Calculated properties

When Si-site Mn at the (131) twin boundary in the C54 phase of TiSi2 (substituting on the most compressed Si site, one solute atom per 0.73 nm², with a the shortest axis and c the longest) is calculated with r²SCAN (remark: not checked against measurements), the segregation energy from a substitutional site in bulk TiSi2 (negative if bound) is -0.51 eV.